Calculated properties

We ran r2SCAN+rVV10 on HfVSe4 [P4/mmm] (remark: doubtful) and found that its density of states within about 0.2 eV of the Fermi level is 0.199 states/eV per atom and its spin polarisation near the Fermi level is -5.28 %.
When body-centered cubic Ta (-1% (001) biaxial strain) is calculated with GGA-PBEsol, the density of states within about 0.2 eV of the Fermi level is 1.288 states/eV per atom, the mean Fermi velocity is 6.184 10⁵ m/s, the energy relative to the unstrained cell is 3.541 meV/atom and the mean in-plane stress, positive in tension is -2.943 GPa.